Within HSE06 hybrid DFT, RbCd(SCN)3 in No. 14 is found to have a theoretical Eg^dir of 4.44 eV, a theoretical Eg^SOC of 4.44 eV, a density of 2.41 g/cc and an energy relative to competing phases of 247 meV atom⁻¹.
GaSiO3 in P21 was studied in HSE06 hybrid DFT, where its theoretical Eg^dir equals 1.37 eV and its theoretical Eg^SOC equals 1.37 eV.